First-principles data

- Si(100)-2×1 slab with one NH₂ on every dimer atom on one side of the row and one H on every dimer atom on the other, reaction N-H* + AlMe3 → N-AlMe2* + CH4 (first ligand exchange), simulation box cross-sectional area: 1.18 nm2: transition-state theory on RPBE//r2SCAN+rVV10 (remark: r2SCAN+rVV10 missed its lab check on barriers) log10(r/s⁻¹) per free site from the gas at 1 Torr and 200 °C -7.7, log10(r/s⁻¹) per free site from the gas at 1 Torr and 300 °C -6.5, log10(r/s⁻¹) per free site from the gas at 1 Torr and 400 °C -5.6, log10 surface reaction rate constant (s⁻¹, from the adsorbed state, 100 °C) 1.3, log10 surface reaction rate constant (s⁻¹, from the adsorbed state, 200 °C) 3.7, log10 surface reaction rate constant (s⁻¹, from the adsorbed state, 300 °C) 5.3
- a-SiO₂ surface at a coverage of 4.1 F nm⁻², etch step (*O)SiF3 + HCl(g) → *OH + SiClF3(g) (HCl breaking the last Si-O back bond; once the site has reacted with 1 HF), at the Si atom initially coordinated to three F at 1.56, 1.57 and 1.57 Å and one O at 1.61 Å, breaking the 1.61 Å bond, 1.45 nm² supercell: transition-state theory on RPBE//r2SCAN+rVV10 (remark: r2SCAN+rVV10 missed its lab check on barriers; one patch of a glass that a learned potential made; one site of one small amorphous model; the surface is metastable, as it has a lower form) log10(r/s⁻¹) for barrier crossing per vacant site from the gas at 1 Torr and 25 °C -22.9, log10(r/s⁻¹) for barrier crossing per vacant site from the gas at 1 Torr and 250 °C -12.1, log10(r/s⁻¹) for barrier crossing per vacant site from the gas at 1 Torr and 600 °C -6.2